Computed values

Calculations on the (210) surface of WNiB2 in Pnma (no spin) with DFT-r2SCAN yield a work function φ of 4.85 eV.